compound	symmetry	theory	result
monoclinic Na3Fe2(PO4)3	C2/c, #15	r2SCAN+U shifted to the HSE06 gap	direct absorption edge (α = 1 μm⁻¹) 4.05 eV; theoretical excess of the optical onset over the energy gap 0.13 eV; direct absorption edge (α = 10 μm⁻¹) 4.20 eV; 589 nm absorption coefficient due to k-conserving transitions 0.00 per μm; ideal solar cell efficiency for a 0.5 μm thick absorber with direct absorption only 0.0 %
orthorhombic V6MoAl	Amm2, #38	r2SCAN	ε′(633 nm) -2.8; imaginary relative permittivity (2nk) at 633 nm 26
SnF4	I41/a	r2SCAN	electron DOS mass m_de 0.54 m0; effective conduction band density of states (300 K) 1e+19 cm⁻³; energy distance from the lowest conduction band to the next 3.42 eV; hole effective mass m_h* 4.3 m0; m_dh* 9.5 m0; valence-band effective DOS at 300 K 7.4e+20 cm⁻³
CaZnIrO5	C2/c	r2SCAN	E_coh (SOC) 4.63 eV per atom
monoclinic Ti4AuSi4	C2/m, #12	r2SCAN	volume per atom 15 Å³/atom
orthorhombic Ni(O2)2F2	Pca21, #29	HSE06	theoretical direct gap E_g^dir 3.17 eV
monoclinic Na2CeUTe4	P2/m, #10	r2SCAN+rVV10	mean atoms-in-molecules (AIM) basin volume for Na 10.2 Å^3; mean atoms-in-molecules (AIM) basin volume for Ce 22.8 Å^3; mean atoms-in-molecules (AIM) basin volume for U 24.5 Å^3; mean atoms-in-molecules (AIM) basin volume for Te 49.5 Å^3
monoclinic Ca2GdRuO6	Pc, #7	r2SCAN	Gd 5d PDOS per atom integrated over occupied states 1.2; centroid of the occupied Gd 5d PDOS (E_VBM = 0) -3.01 eV; Gd 4f PDOS per atom integrated over occupied states 7.1; centroid of the occupied Gd 4f PDOS (E_VBM = 0) -3.06 eV; Ru 4d PDOS per atom integrated over occupied states 5.5; centroid of the occupied Ru 4d PDOS (E_VBM = 0) -4.12 eV